SrPbF6 (R-3), on the lattice of BaPbF6 by r2SCAN => mean electronic relative permittivity 2.475, long-wavelength refractive index (mean over directions) 1.573, birefringence (extraordinary less ordinary index) 0.068
As1 Ga4 P3 (P3m1, no. 156), +0.5% (11-20) biaxial strain by PBEsol (remark: doubtful) => mean electronic relative permittivity 11.01, long-wavelength refractive index (mean over directions) 3.318
K4 O6 S1 Se1 (P3m1, no. 156) by r2SCAN+D3(BJ) => mean electronic relative permittivity 2.483, long-wavelength refractive index (mean over directions) 1.576, birefringence (extraordinary less ordinary index) -0.045
HfZrGe2O8 (I-4m2), -1.5% biaxial strain in the (100) plane by r2SCAN+D3(BJ) => mean electronic relative permittivity 4.050, long-wavelength refractive index (mean over directions) 2.013
Be1 S4 Zn3 (P-43m, no. 215) by r2SCAN => mean electronic relative permittivity 5.317, long-wavelength refractive index (mean over directions) 2.306, birefringence (extraordinary less ordinary index) 0.000
As1 Ca1 Mg1 P1 Sr1 (Cmc21, no. 36) by r2SCAN+D3(BJ) => mean electronic relative permittivity 7.348, long-wavelength refractive index (mean over directions) 2.711
HfSeH2 (R3m) by PBEsol (remark: doubtful) => mean electronic relative permittivity 20.01, long-wavelength refractive index (mean over directions) 4.474
Ag2 Se4 Si1 Zn1 (I-42m, no. 121), fixed Ag2ZnSiS4 cell by PBEsol (remark: doubtful) => mean electronic relative permittivity 8.793, long-wavelength refractive index (mean over directions) 2.965
Cs1 H2 Rb1 Te2 (Pm, no. 6), fixed CsRbH2Se2 cell by EV93 => mean electronic relative permittivity 3.442, long-wavelength refractive index (mean over directions) 1.855
AlGa3O4 (C2) by PBEsol => mean electronic relative permittivity 4.685, long-wavelength refractive index (mean over directions) 2.165
Bi2 Mg2 O7 (C2/m, no. 12) by r2SCAN (remark: doubtful: two programs disagree under PBEsol) => mean electronic relative permittivity 4.982, long-wavelength refractive index (mean over directions) 2.232
PbSn2ZnSe4 (Cm) by r2SCAN (remark: doubtful) => mean electronic relative permittivity 10.73, long-wavelength refractive index (mean over directions) 3.276
orthorhombic tridymite (SiO2) (C2221) by AM05 => mean electronic relative permittivity 2.201, long-wavelength refractive index (mean over directions) 1.484; vs experimental value: SiO2 (amorphous): electronic permittivity 2.098 (extrapolated from visible refractive index, refractive index dispersion), refractive index 1.46 (infrared)
BaScGeF (P4/nmm), +2% biaxial strain in the (110) plane, other dimensions held by r2SCAN (remark: doubtful) => mean electronic relative permittivity 7.975, long-wavelength refractive index (mean over directions) 2.824
Bi1 Na2 Te4 Y1 (P2/m, no. 10) by PBEsol => mean electronic relative permittivity 10.09, long-wavelength refractive index (mean over directions) 3.176
MgBeH2F2 (C2) by r2SCAN => mean electronic relative permittivity 1.889, long-wavelength refractive index (mean over directions) 1.375
Ag3 Au1 Cs1 P2 Rb1 (Cm, no. 8) by N12 (remark: doubtful) => mean electronic relative permittivity 7.577, long-wavelength refractive index (mean over directions) 2.753
SrClBr (P4/nmm) by PBEsol => mean electronic relative permittivity 3.237, long-wavelength refractive index (mean over directions) 1.799, birefringence (extraordinary less ordinary index) -0.011
Ag1 Br6 Ca1 Li1 Pb1 (R3, no. 146) by AM05 => mean electronic relative permittivity 4.166, long-wavelength refractive index (mean over directions) 2.041, birefringence (extraordinary less ordinary index) -0.013
Ge1 O2 Sr1 (Pmmn, no. 59) by PBEsol => mean electronic relative permittivity 4.048, long-wavelength refractive index (mean over directions) 2.012
CsScTe2 (C2/c) by r2SCAN => mean electronic relative permittivity 4.280, long-wavelength refractive index (mean over directions) 2.069
La6BiAsO12 (R-3) by r2SCAN => mean electronic relative permittivity 4.662, long-wavelength refractive index (mean over directions) 2.159, birefringence (extraordinary less ordinary index) -0.076
Cl3 Cs2 I1 Sn1 (I4mm, no. 107) by PBEsol (remark: doubtful: two programs disagree under PBEsol) => mean electronic relative permittivity 4.170, long-wavelength refractive index (mean over directions) 2.042
Hf2ZrSe6 (Cm) by r2SCAN (remark: doubtful) => mean electronic relative permittivity 11.03, long-wavelength refractive index (mean over directions) 3.322